| crystal | symmetry | system | method | lowest optical phonon at the zone centre (negative if imaginary) [cm⁻¹] |
|---|---|---|---|---|
| Cu3AsSe4 | I-42m, #121 | +1.6% strain along [001], no Poisson relaxation | PBEsol | 64.67 |